Cl/Si(001)-(2×1), reaction GeH2(g) + Cl* → GeH2Cl* (insertion in a surface bond) at a surface Si atom, 2.36 nm² cell / transition-state theory on rev-vdW-DF2//r2SCAN+rVV10 (remark: not checked against measurements) / log10(rate/s⁻¹) per free site from the gas at 1 Torr, 400 °C 3.3 / log10(rate/s⁻¹) per free site from the gas at 1 Torr, 600 °C 3.0 / log10(rate/s⁻¹) per free site from the gas at 1 Torr, 800 °C 2.8 / log10(rate/s⁻¹) per free site from the gas at 1 Torr, 1000 °C 2.7 / log10 of the surface reaction rate constant in s⁻¹, starting from the adsorbed state, at 400 °C 11.9 / log10 of the surface reaction rate constant in s⁻¹, starting from the adsorbed state, at 600 °C 12.0
a-SiO2 surface, OH coverage 4.1 nm⁻², etch step (*O)2SiF2 + HCl(g) → (*O)SiClF2 + *OH (HCl breaking the Si-O back bond; once the site has reacted with 1 HF), at a site where one Si atom starts bonded to F at 1.57, F at 1.57, O at 1.61, O at 1.61 Å, 1.45 nm² cell / transition-state theory on RPBE//r2SCAN+rVV10 (remark: r2SCAN+rVV10 missed its lab check on barriers; one patch of a glass that a learned potential made; one site of one small amorphous model; the surface is metastable, as it has a lower form) / log10(rate/s⁻¹) per free site, from the gas at 1 Torr and 25 °C -24.0 / log10(rate/s⁻¹) per free site, from the gas at 1 Torr and 250 °C -13.0 / log10(rate/s⁻¹) per free site, from the gas at 1 Torr and 600 °C -7.1